First-principles data

At the DFT (PBEsol) level, Pb incorporated on the Ga sublattice in ordered GaSb0.75P0.25 (P-43m, cubic) (1 in 16) shows an electronic DOS in a window of about ±0.4 eV centered on the Fermi energy of 0.129 states/eV per atom.
According to DFT (PBEsol), Fe2CoNiB2 (Fmm2) has an electronic DOS in a window of about ±0.4 eV centered on the Fermi energy of 0.949 states/eV per atom, a degree of spin polarisation around EF of -29.41 % and a largest local magnetic moment (spin contribution) of 1.669 Bohr magnetons.
According to DFT (PBEsol), Ni3CuAl4 (Cmmm) has an electronic DOS in a window of about ±0.4 eV centered on the Fermi energy of 0.314 states/eV per atom.
At the DFT (r2SCAN) level, S incorporated on the P sublattice in MoP (molybdenum monophosphide) (P3m1, trigonal) (1 in 18) shows an electronic DOS in a window of about ±0.4 eV centered on the Fermi energy of 0.358 states/eV per atom.
At the GFN1-xTB (tight binding) level, Ta substituting for Ti in 1T-TiSe2 (P-3m1) (under -3.6% of biaxial strain in the (0001) plane, 1 in 9) (remark: doubtful: it relaxed to a cell whose proportions differ from the given one's by over 8%) shows an electronic DOS in a window of about ±0.4 eV centered on the Fermi energy of 0.798 states/eV per atom.
According to DFT-LDA, TaSTe (I-4m2, tetragonal) (remark: doubtful) has an electronic DOS in a window of about ±0.4 eV centered on the Fermi energy of 0.632 states/eV per atom.
According to AM05, CoCu (P4/mmm, tetragonal) has an electronic DOS in a window of about ±0.4 eV centered on the Fermi energy of 1.119 states/eV per atom, a degree of spin polarisation around EF of -69.40 % and a largest local magnetic moment (spin contribution) of 1.695 Bohr magnetons.
According to DFT (PBEsol), Ni2In3 (P-3m1) has an electronic DOS in a window of about ±0.4 eV centered on the Fermi energy of 0.357 states/eV per atom.
At the DFT (PBEsol) level, a neutral Ni-on-Ru antisite in RuNi (R-3m) (32-atom cell) shows an electronic DOS in a window of about ±0.4 eV centered on the Fermi energy of 1.446 states/eV per atom.
At the DFT-LDA level, Ge substituting for Ga (next to 4 Bi) in InGa2SbBi2 (P3m1) (1 in 8) shows an electronic DOS in a window of about ±0.4 eV centered on the Fermi energy of 0.143 states/eV per atom.
At the DFT (PBE) level, a neutral vacancy on the Al sublattice in Hf2W2AlC3 (P-3m1, trigonal) (48-atom cell) shows an electronic DOS in a window of about ±0.4 eV centered on the Fermi energy of 0.361 states/eV per atom.
According to DFT (r2SCAN), Hf2Ge (I4/mcm, tetragonal) has an electronic DOS in a window of about ±0.4 eV centered on the Fermi energy of 0.362 states/eV per atom.
According to DFT (r2SCAN), LaB2C2 (P4/mbm, tetragonal) has an electronic DOS in a window of about ±0.4 eV centered on the Fermi energy of 0.179 states/eV per atom.
According to DFT (PBE), Nb2MoW3 (P3m1) has an electronic DOS in a window of about ±0.4 eV centered on the Fermi energy of 0.518 states/eV per atom and a mixing energy relative to NbMo2 and NbW2 in the P-3m1 structure of -0.072 meV atom⁻¹.
At the DFT (PBE) level, Pb substituting for In (next to 6 In and 6 Ti) in ZrTiInN (P-6m2) (1 in 8) shows an electronic DOS in a window of about ±0.4 eV centered on the Fermi energy of 0.555 states/eV per atom.
At the r2SCAN+D3(BJ)-ATM level, TaW5Mo2 (Pm, monoclinic) shows an electronic DOS in a window of about ±0.4 eV centered on the Fermi energy of 0.417 states/eV per atom.
According to r2SCAN+rVV10, HfTiS2Se2 (P-3m1, trigonal) has an electronic DOS in a window of about ±0.4 eV centered on the Fermi energy of 0.192 states/eV per atom.
According to DFT (PBEsol), a neutral vacancy on the Ti sublattice in ScTiH4 (R-3m, rhombohedral) (24-atom cell) has an electronic DOS in a window of about ±0.4 eV centered on the Fermi energy of 0.259 states/eV per atom.
According to DFT-LDA, ordered ZrS1.5Se0.5 (P3m1, trigonal) has an electronic DOS in a window of about ±0.4 eV centered on the Fermi energy of 0.310 states/eV per atom.
According to DFT (PBEsol), Ga2AlPSb2 (P3m1, trigonal) has an electronic DOS in a window of about ±0.4 eV centered on the Fermi energy of 0.055 states/eV per atom.
According to DFT (PBE), Al incorporated on the Ni sublattice in PdNi (R-3m, rhombohedral) (6.25% Al) has an electronic DOS in a window of about ±0.4 eV centered on the Fermi energy of 1.328 states/eV per atom, a degree of spin polarisation around EF of -57.12 % and a largest local magnetic moment (spin contribution) of 0.808 Bohr magnetons.
According to DFT (r2SCAN), Au substituting for Pt (next to 3 Ge, 4 Pd and 3 Si) in Pt2Pd2GeSi3 (Pm) (12.5% Au) has an electronic DOS in a window of about ±0.4 eV centered on the Fermi energy of 0.266 states/eV per atom.
At the DFT (PBEsol) level, Ga substituting for Zn (next to 2 Ge, 4 Ti and 6 Zn) in Zn3Ti2Ge3 (C2/m) (16.7% Ga) shows an electronic DOS in a window of about ±0.4 eV centered on the Fermi energy of 0.375 states/eV per atom.
According to rev-vdW-DF2, Bi incorporated on the Nb sublattice in NbWSe3Te (P3m1, trigonal) (1 in 4) (remark: doubtful) has an electronic DOS in a window of about ±0.4 eV centered on the Fermi energy of 0.330 states/eV per atom.
At the MS2 level, TaNbRu6 (P4/mmm) shows an electronic DOS in a window of about ±0.4 eV centered on the Fermi energy of 1.034 states/eV per atom.
At the DFT (r2SCAN) level, NiRuSi4 (P4/mmm) shows an electronic DOS in a window of about ±0.4 eV centered on the Fermi energy of 0.298 states/eV per atom.
At the DFT (PBE) level, Pt3CuAl4 (R3) shows an electronic DOS in a window of about ±0.4 eV centered on the Fermi energy of 0.214 states/eV per atom.
At the DFT (r2SCAN) level, Fe incorporated on the Co sublattice in CoPd2Ni (Pmm2, orthorhombic) (25% Fe) shows an electronic DOS in a window of about ±0.4 eV centered on the Fermi energy of 0.833 states/eV per atom, a degree of spin polarisation around EF of -67.47 %, a total spin moment per cell of 14.66 Bohr magnetons and a largest local magnetic moment (spin contribution) of 3.317 Bohr magnetons.
At the DFT (PBE) level, a neutral vacancy on the H sublattice (next to 1 Ce, 10 H and 3 Y) in Y2CeH9 (P-3m1, trigonal) (36-atom cell) (remark: doubtful) shows an electronic DOS in a window of about ±0.4 eV centered on the Fermi energy of 0.500 states/eV per atom, a degree of spin polarisation around EF of 69.32 % and a total spin moment per cell of 3.172 Bohr magnetons.
At the DFT (r2SCAN) level, fluorite-type cobalt disilicide shows an electronic DOS in a window of about ±0.4 eV centered on the Fermi energy of 0.338 states/eV per atom.
According to DFT (r2SCAN), the neutral Ta self-interstitial in TiTaC (Imma, orthorhombic) (24-atom cell) has an electronic DOS in a window of about ±0.4 eV centered on the Fermi energy of 0.518 states/eV per atom.
According to DFT-LDA, a neutral vacancy on the Pt sublattice (next to 6 Se) in Pt3SSe3Te2 (P3m1, trigonal) (36-atom cell) has an electronic DOS in a window of about ±0.4 eV centered on the Fermi energy of 0.388 states/eV per atom.